compound & symmetry & case & method & calculated band gap [eV] \\
\hline
AlGa$_{3}$P$_{3}$As & Cm, No. 8 & ε$_{biax}$ = -1.5% in the (010) plane & GGA-PBEsol & 1.1 \\